{"formula": "tetragonal RaPbO3", "sg": "I4/mcm, No. 140", "xc": "HSE06 with spin-orbit coupling", "SOC-included electronic gap at the HSE06 level [eV]": 0.00, "signed inversion gap at the HSE06 level (positive if normal, negative if inverted) [eV]": 0.07}
{"formula": "triclinic GeNbCl5F3", "sg": "P-1, No. 2", "xc": "r²SCAN+rVV10", "net magnetization [μ_B/atom]": 0.0}
{"formula": "Al4Ti3SnTa2Nb2O24", "sg": "Pm", "xc": "r2SCAN", "formation energy per atom [eV/atom]": -3.1}
{"formula": "hexagonal MgTeS3", "sg": "P63, No. 173", "xc": "HSE06", "calculated band-gap energy [eV]": 2.9}
{"formula": "tetragonal Hf4NbTe2(0 0 1) slab", "sg": "I4/mmm, No. 139", "xc": "r²SCAN+rVV10", "vacuum work function [eV]": 4.0}
{"formula": "orthorhombic Al4As2S3", "sg": "Pna21, No. 33", "xc": "r²SCAN+rVV10", "density ρ [g/cm³]": 2.92, "energy relative to competing phases [meV atom⁻¹]": 32, "cohesive energy per atom [eV/atom]": 4.31}
{"formula": "Ra2HgSn", "sg": "Fm-3m", "xc": "r2SCAN", "volume [Å³ per atom]": 41}
{"formula": "Nb2Mo2O11", "sg": "P-1", "xc": "r²SCAN+U", "modulus of rigidity (G) [GPa]": 55, "Young's modulus (Y) [GPa]": 145}